Computed values

- Zn<sub>4</sub>TeSe<sub>3</sub> (R3m): r2SCAN+rVV10 and r2SCAN average LO phonon energy 29 meV